Simulation summary

Formula; Space group; Case; Functional; Result
ZrSe3; P21/m; Ti substituting for Se (site 3 of 3), 1 in 24; HSE06+D3(BJ); "electronic DOS in a window of about ±0.4 eV centered on the Fermi energy 0.150 states/eV per atom; spin polarization near the Fermi level 0.02 %; net μ_spin per cell 2 μB; maximum local spin moment 1.206 μB"
C7Hf2Ta2V3; R3m, #160; -; DFT-HSE06; electronic DOS in a window of about ±0.4 eV centered on the Fermi energy 0.272 states/eV per atom
Al4Pt11Sn; P4/mmm, #123; pair arrangement: intermediate; DFT-HSE06; electronic DOS in a window of about ±0.4 eV centered on the Fermi energy 0.192 states/eV per atom
Mo2S8TiV; P3m1, #156; -; HSE06+D3(BJ); "electronic DOS in a window of about ±0.4 eV centered on the Fermi energy 0.086 states/eV per atom; spin polarization near the Fermi level 9.76 %; maximum local spin moment 1.107 μB"
Pt5Se8Te2; P3m1, #156; -; DFT (LDA); electronic DOS in a window of about ±0.4 eV centered on the Fermi energy 0.343 states/eV per atom
cubic Laves phase Co2Zr; -; -; optB88-vdW; electronic DOS in a window of about ±0.4 eV centered on the Fermi energy 1.241 states/eV per atom
IrTa3; Pm-3n, #223; platinum-for-iridium substitution, 1 in every 8 substituted; DFT-HSE06; electronic DOS in a window of about ±0.4 eV centered on the Fermi energy 0.388 states/eV per atom
AlGa3La3; P-1, #2; neutral aluminum vacancy, 28-atom host supercell; DFT-HSE06; electronic DOS in a window of about ±0.4 eV centered on the Fermi energy 0.572 states/eV per atom
Ir6Sc5Sn; C2/m, #12; titanium-for-scandium substitution (site 2 of 3), 1 in every 10 substituted; BEEF-vdW; electronic DOS in a window of about ±0.4 eV centered on the Fermi energy 0.363 states/eV per atom
InPd2Sb; P2_1/c, #14; -; OFR2; electronic DOS in a window of about ±0.4 eV centered on the Fermi energy 0.291 states/eV per atom
C5HfTi4; R-3m, #166; tungsten-for-hafnium substitution, 1 in every 4 substituted; DFT-r2SCAN; electronic DOS in a window of about ±0.4 eV centered on the Fermi energy 0.168 states/eV per atom
Al2Ru3TaTi4; P4mm, #99; neutral titanium vacancy (site 4 of 4), 40-atom host supercell; DFT-r2SCAN; electronic DOS in a window of about ±0.4 eV centered on the Fermi energy 0.741 states/eV per atom
HfPtPd2Te8; P3m1; neutral Pd interstitial, 36-atom cell; DFT-PBEsol; electronic DOS in a window of about ±0.4 eV centered on the Fermi energy 0.446 states/eV per atom
HfPt2S10Ta2; P-1, #2; -; r²SCAN+D3(BJ); electronic DOS in a window of about ±0.4 eV centered on the Fermi energy 0.286 states/eV per atom
C2Hf3N2Zr; R3m, #160; oxygen-for-carbon substitution (next to 3 Hf and 3 Zr), 1 in every 8 substituted; DFT-PBEsol; electronic DOS in a window of about ±0.4 eV centered on the Fermi energy 0.255 states/eV per atom
1T-VS2; P-3m1; -; PBEsol+SOC; "electronic DOS in a window of about ±0.4 eV centered on the Fermi energy 0.642 states/eV per atom; maximum local spin moment 0.493 μB; largest absolute orbital contribution to an atom's magnetic moment 0.007 μB"